Simulation summary

According to PBEsol on r2SCAN geometries, Ir dissolved in MoP (molybdenum phosphide) in P-6m2, no. 187 (Δμi ≤ 0 and vacancy E_f ≥ 0 as the only bounds on the rich limits, no limits from other compounds) (remark: the same calculation in r2SCAN missed its lab check; this route is in doubt) has an equilibrium activation energy Q for diffusion via Mo vacancies in the Mo-rich limit, measured from its lowest-energy site of 6.17 eV, an equilibrium activation energy for diffusion by the P vacancy mechanism, relative to its most stable site (Mo-rich limit) of 3.95 eV, an equilibrium activation energy for diffusion by the Mo vacancy mechanism, relative to its most stable site (P-rich limit) of 4.65 eV and an equilibrium activation energy Q for diffusion via P vacancies in the P-rich limit, measured from its lowest-energy site of 8.52 eV.

According to RPBE on r2SCAN geometries, dissolved K in MoN in Pnma (rich limits set by the pure elements or spontaneous vacancies, ignoring other compounds) (remark: the same calculation in r2SCAN missed its lab check; the perfect host can distort, which makes this less sure; this route is in doubt) has an equilibrium activation energy Q for diffusion via Mo vacancies in the Mo-rich limit, measured from its lowest-energy site of 2.56 eV and an equilibrium activation energy for diffusion by the Mo vacancy mechanism, relative to its most stable site (N-rich limit) of 2.12 eV.

At the PBEsol on r2SCAN geometries level, Cr dissolved in MoC (molybdenum monocarbide) in P-6m2, no. 187 (Δμi ≤ 0 and vacancy E_f ≥ 0 as the only bounds on the rich limits, no limits from other compounds) (remark: the same calculation in r2SCAN missed its lab check) shows an equilibrium activation energy Q for diffusion via Mo vacancies in the Mo-rich limit, measured from its lowest-energy site of 9.39 eV and an equilibrium activation energy for diffusion by the Mo vacancy mechanism, relative to its most stable site (C-rich limit) of 8.94 eV.